Calculated properties

Crystal & Symmetry & Method & Remark & Highest-frequency Γ mode without LO–TO splitting [cm-1] \\
\hline
orthorhombic K$_{2}$C$_{2}$O$_{4}$ & Pbam & r²SCAN & without LO-TO splitting & 1665 \\